the RhF3(01-12) (R-3c)/LaAlO3(0001) (R-3c) interface was studied in r²SCAN+rVV10 with HSE06 band edges, where its ΔE_v (RhF3 relative to LaAlO3) equals -0.468 eV and its ΔE_c (RhF3 relative to LaAlO3) equals -2.51 eV.
Ge/Si0.75Ge0.125Sn0.125 on Ge(001) was studied in HSE06+SOC, where its ΔE_c (Si0.75Ge0.125Sn0.125 relative to Ge) equals -0.384 eV, its ΔE_v (Ge relative to Si0.75Ge0.125Sn0.125) equals 0.353 eV, its calculated band gap of Ge equals 0.716 eV and its calculated band gap of Si0.75Ge0.125Sn0.125 equals 0.684 eV.
RuAl2(001) (Fddd) with a ZrMo2(111) (Fd-3m) overlayer was studied in r²SCAN+rVV10 (remark: this method failed a lab check: work of separation), where its work of interfacial separation equals 4.41 J/m2.
Within HSE06+SOC, an Al0.6875Ga0.3125Sb/Al0.1875Ga0.8125Sb heterostructure grown on AlSb(001) is found to have a ΔE_c (Al0.1875Ga0.8125Sb relative to Al0.6875Ga0.3125Sb) of -0.405 eV, a ΔE_v (Al0.6875Ga0.3125Sb relative to Al0.1875Ga0.8125Sb) of -0.252 eV, a calculated band gap of Al0.6875Ga0.3125Sb of 1.35 eV and a calculated band gap of Al0.1875Ga0.8125Sb of 0.691 eV.
Within r²SCAN+rVV10, Fm-3m Au(111) on Pm-3m K3OI(100) (remark: this method failed a lab check: work of separation) is found to have a work of interfacial separation of 0.929 J/m2.
RuTe2(111) (Pa-3) with a BeO(10-10) (P63mc) overlayer, lattice match 2 was studied in r²SCAN+rVV10, where its work of interfacial separation equals 0.440 J/m2, its minimum distance across the interface d_min equals 2.60 Å and its interface dipole potential equals -0.0359 eV.
Fm-3m Cu(111) on Pnma TlAgTe(001) was studied in r²SCAN+rVV10, where its minimum distance across the interface d_min equals 2.53 Å and its interface dipole potential equals 0.373 eV.
a TiAl3(001) (I4/mmm) contact on SiO2(001) (I-42d) was studied in r²SCAN+rVV10 with HSE06 band edges (remark: this method failed a lab check: a barrier's change between two metals on one substrate), where its n-type Schottky barrier equals 2.95 eV and its p-type Schottky barrier equals 4.87 eV.